1. one Bi atom on free-standing pristine graphene: RPBE on r2SCAN+rVV10 geometries (remark: not checked against measurements) barrier to pass through the sheet from where it lands 13.27 eV
2. Ca and Ge co-doped wurtzite GaN (25% and 25% of cation sites, respectively), fully relaxed, single Ga24Ca12Ge12N48 SQS, single domain: r2SCAN+rVV10 (remark: not checked against measurements) piezoelectric constant e33 1.12 C/m², piezoelectric constant e31 -0.45 C/m², piezoelectric constant e15 -0.24 C/m², piezoelectric constant e31,f of a clamped film -0.92 C/m²
3. methylated amorphous SiO2 (a model of SiOCH), with 2.8 Si-CH3 and 1.4 OH per nm², reaction O-H* + Si(OH)(OtBu)3 → O-Si(OtBu)3* + H2O (Si(OH)(OtBu)3 = tris(tert-butoxy)(hydroxy)silane), 1.45 nm² cell, gas at 10 Pa: transition-state theory on rev-vdW-DF2//r2SCAN+rVV10 (remark: this method missed its lab check on sticking probabilities; one patch of a glass that a learned potential made; the slab may have a lower form; with estimated vibrations) log10 of the net rate per site in s⁻¹, ignoring competing reactions (150 °C) -12.0, log10 of the net rate per site in s⁻¹, ignoring competing reactions (250 °C) -10.6, log10 of the net rate per site in s⁻¹, ignoring competing reactions (350 °C) -9.5, log10 of the net rate per site in s⁻¹, ignoring competing reactions (450 °C) -8.8
4. Zr adatom on (001)-oriented C49 ZrSi2 with a mixed Si/Zr outermost layer, surface reconstruction not considered: RPBE (remark: the same calculation in r2SCAN missed its lab check on pure metals' adatoms; its lowest form is Zr on Si's site plus Si adatom; a lower path may exist; uses lower magnetic states in which it wasn't relaxed; this ideal face wouldn't be stable in equilibrium) migration barrier counted from the lowest metastable state on its path (across [100]) 2.99 eV, saddle-point energy relative to the unreconstructed defect (across [100]) 2.99 eV